First-principles data

Task: estimate the r²SCAN+U result for Ca3Fe2O6 (I4/mmm).
Answer: net magnetization 0.00 Bohr magnetons per atom

Q: What does r²SCAN give for YNi (Pm-3m)?
A: The net magnetization is 0.00 Bohr magnetons per atom.

Q: What does PBEsol+DMFT at 600 K with a fixed double counting, paramagnetic give for Ni2TiS4 (C2/m) (double counting: fixed, kelvin: 600)?
A: The band gap of the paramagnetic state from DMFT is 0.0 eV, the DMFT mass enhancement is 1.7, the DMFT-calculated electronic heat capacity coefficient per f.u. is 20.8 mJ/(mol K²), the largest long-lived local moment of the paramagnet along a single axis from dynamical mean-field theory is 0.4 μ_B and the maximum root-mean-square z component of the instantaneous local moment in DMFT is 1.51 μ_B.

Task: estimate the r²SCAN+rVV10 result for CaRh5As3 (Cmcm).
Answer: E_form -0.61 eV per atom

Task: estimate the r²SCAN+rVV10 result for Cs2C7N10 (P1).
Answer: bulk modulus B0 25 GPa

Q: What does r²SCAN give for Ca3EuYbO5 (P4/nmm) (remark: the magnetic order is undecided)?
A: The largest site-resolved magnetic moment is 6.59 μ_B, the net magnetization is 0.57 T, the unsigned degree of spin polarisation at EF is 82 % and the ferromagnetic stabilization energy relative to the lowest competing magnetic order is 0.0 meV per magnetic atom.

Q: What does spin-polarised G0W0@HSE06 give for CrO2H (R-3m) (start: HSE06)?
A: The separation between the conduction band edge and the lowest unoccupied d level in G₀W₀ starting from HSE06 is 0.00 eV.

Task: estimate the r²SCAN result for KNa2CuC4 (R-3m).
Answer: cell volume per atom 20.2 Å3/atom

Q: What does vdW-DF-cx give for tetragonal BiOBr (P4/nmm)?
A: The net magnetization is 0.00 Bohr magnetons per atom.

Q: What does r²SCAN give for Hf6SiAs2 (P-6)?
A: The net magnetization is 0.00 Bohr magnetons per atom.

Task: estimate the PBEsol result for BaBi2O4 (C2/m).
Answer: calculated density 7.09 g/cm³

Task: estimate the r²SCAN+U result for SrCo4O8 (C2/m).
Answer: cell volume per atom 12.3 Å3/atom

Task: estimate the r²SCAN+rVV10 result for ClOF (Cc).
Answer: E_form -0.36 eV per atom

Task: estimate the PBEsol result for Co8VS8 (Fm-3m).
Answer: calculated density 5.50 g/cm³ and DOS(EF) 0.61 per eV per atom

Task: estimate the PBE result for MoIr3 (Pm-3m).
Answer: calculated density 19.03 g/cm³, formation energy ΔEcp relative to the most competing phases 69 meV per atom, E_coh per atom 7.35 eV per atom and DOS(EF) 0.81 per eV per atom

Task: estimate the r²SCAN+U result for Cs2HgFeF6 (Fm-3m).
Answer: net magnetization 0.40 Bohr magnetons per atom

Task: estimate the r²SCAN result for U4As3S5 (P-42m) (remark: the magnetic order is undecided).
Answer: largest site-resolved magnetic moment 2.39 μ_B, net magnetization 0.48 T, unsigned degree of spin polarisation at EF 71 % and ferromagnetic stabilization energy relative to the lowest competing magnetic order 1 meV per magnetic atom

Task: estimate the HSE06 result for Li2AgCuF6 (R-3).
Answer: theoretical band gap 2.24 eV

Q: What does r²SCAN give for PrAgS2 (P-42_1m)?
A: The E_form is -1.53 eV per atom.

Task: estimate the r²SCAN result for Ni3Os2Ir4 (P4/mmm).
Answer: largest site-resolved magnetic moment 0.42 μ_B, net magnetization 0.13 T, unsigned degree of spin polarisation at EF 2 % and ferromagnetic stabilization energy relative to the lowest competing magnetic order 5 meV per magnetic atom

Q: What does r²SCAN give for YbLuGa4 (P-3m1)?
A: The net magnetization is 0.00 Bohr magnetons per atom.

Task: estimate the PBE result for MnHf2O5 (Cmcm).
Answer: net magnetization 0.00 Bohr magnetons per atom

Task: estimate the r²SCAN+U+V (U and V by linear response) result for Li4Fe3AlO8 (R-3m).
Answer: maximum local magnetic moment (r2SCAN+U+V) 4.03 μ_B

Task: estimate the r²SCAN+rVV10 result for CsAg2Br3 (Cmcm).
Answer: net magnetization 0.00 Bohr magnetons per atom